Within r2SCAN, Ru at the Σ5 (210)[001] symmetric tilt grain boundary in fcc Rh (one solute atom per 0.81 nm²) (remark: not checked against measurements; the host has moments that may be an artifact) is found to have a free-surface segregation energy from a substitutional site in bulk Rh (negative if bound) (solute at its most stable site on either fracture surface) of -0.04 eV. Within r2SCAN, chlorine at the coincidence-lattice interface between the (111) face of Rh and the (001) face of TiN (1 solute per 1.00 nm², 16:11 surface unit cell match, twist angle 4.3°, TiN strain 2.4% and -0.8%) (remark: not checked against measurements; an idealized interface, with no sites tried inside the TiN; the host has moments that may be an artifact) is found to have a free-surface segregation energy from a substitutional site in bulk Rh (negative if bound) (solute on the TiN fracture surface) of -5.35 eV. phosphorus at the coincidence-lattice interface of rhodium (111) with the tantalum-terminated (0001) face of WC-type TaN (1 solute per 1.00 nm², 16:13 surface unit cell match, twist angle 13.9°, TaN strain 1.5% and 1.5%) was studied in r2SCAN (remark: not checked against measurements; an idealized interface, with no sites tried inside the TaN; the host has moments that may be an artifact; the conductor would break within itself first), where its free-surface segregation energy from a substitutional site in bulk Rh (negative if bound) (solute on the TaN fracture surface) equals -2.41 eV.